ferroelectric orthorhombic hafnium oxide, (100) surface plane, 7.8-Å-thick slab | PBEsol | conduction band minimum below the vacuum level 3.10 eV; vs measured: HfO2 (phase not stated): electron affinity 2.5 eV
B2AlAsSb2 (P3m1, No. 156), neutral interstitial As (As_i), 24 atoms per supercell, pure elements as reference | PBE (remark: doubtful: it includes the strain energy of another functional's geometry) | ΔEf 3.99 eV
indium monoselenide (InSe) (R3m, No. 160), free-standing 2D crystal, 2 ML | optB88-vdW | calculated smallest direct gap 0.890 eV; vs measured: bulk InSe (rhombohedral, R3m): smallest direct gap 1.35 eV
cesium iodide (CsI) (Fm-3m, No. 225) | HSE06+D3(BJ) | calculated bandgap 4.89 eV; vs measured: CsI (Pm-3m): band gap 6.4 eV
KLaTi2O6 (I-42m, No. 121) | PBEsol (remark: doubtful) | mh* (harmonic average over directions) 1.179 m₀
In2Ga3AlAs6 (Pm, No. 6), neutral Al-on-In antisite (Al_In) (site 1 of 2), 24-atom simulation cell | PBEsol | mean outward relaxation of the nearest neighbours around the defect -0.114 Å | maximum change in position of a host atom 0.138 Å
MoSn2S6 (R-3, No. 148), free-standing 2D crystal, 2 ML | HSE06 (remark: doubtful: the cells may differ in a second way, such as a distortion that only some of them made, so their differences needn't come from the stated change) | E_vac − EF 6.38 eV
SrAl2Si2 (P-3m1, No. 164), (11-20) surface plane, 6.3-Å-thick slab | r2SCAN (remark: doubtful: it includes the strain energy of another functional's geometry) | E_surf 0.93 J m-2
C40 niobium disilicide (P6_222, No. 180), (0001) surface plane, 8.8-Å-thick slab | LDA (remark: doubtful: it includes the strain energy of another functional's geometry) | E_surf 2.58 J m-2
6H-ZnS (P63mc), (10-10) surface, 7.8 Å film | LDA (remark: doubtful: it includes the strain energy of another functional's geometry) | E_surf 1.06 J m-2
ordered Ba0.5Sr0.5Si2 (I-4m2, No. 119), (100) surface plane, 4.5-Å-thick slab | PBEsol | near-Fermi-level density of states (DOS, window half-width ≈ 0.2 eV) 0.594 states/eV per atom
Pt3Cd (Pm-3m), neutral Cd vacancy, 32-atom cell, Pt-rich | PET-OMat-S (machine-learned potential) | ΔEf 1.06 eV
Ga6AsN5 (P31m) | PET-MAD-S 1.6 (machine-learned potential) | ΔHf -0.47 eV/atom
In2NAs (R3m), (11-20) surface, 3.9 Å film | WC | conduction band minimum below the vacuum level 3.64 eV
InScZnO4 (R3m, No. 160) | PBE0 | calculated bandgap 4.21 eV
rock-salt MgS (Fm-3m), (110) surface, 5.5 Å film | PBE+D3(BJ) | calculated bandgap 0.50 eV
hcp Au (P63/mmc), (0001) surface, 21.9 Å film | PBE | near-Fermi-level density of states (DOS, window half-width ≈ 0.2 eV) 0.320 states/eV per atom
ordered NbAs0.5P0.5 (Imm2, No. 44), (010) surface plane, 3.4-Å-thick slab | LDA | ionization energy 5.12 eV
body-centered cubic barium, Cs at a substitutional site (Cs_Ba), on 1 of 32 sublattice sites | MACE-MPA-0 (machine-learned potential) | ΔE_sub 0.62 eV
MnFe2Co (Imm2, No. 44), (010) surface plane, 4.0-Å-thick slab | PET-OMat-S (machine-learned potential) | E_surf 2.36 J m-2
ordered Sn0.625Ge0.375 (P-43m, No. 215) | PBEsol | calculated bandgap 0.00 eV
CoCuSi2, film with its surfaces parallel to the (010) planes, about 12 Å thick, orientation given in the ordered crystal's axes, with lithium in place of the outermost copper | PBE | average nearest-neighbor distance 2.340 Å | distance between the outermost atomic planes 11.05 Å | shortest interatomic distance between a substituted site and the remainder of the film 2.587 Å
Ba2ScTaO6 (Amm2, No. 38), P on the O site (P_O) (next to 2 Ta), on 1 of 18 sublattice sites | PBE | net magnetic moment of the simulation cell (spin only) 1.001 μ_B | largest local spin magnetic moment μ_spin 0.321 μ_B
Ti2SnGeO8 (Immm, No. 71) | PBEsol | bulk modulus B 214 GPa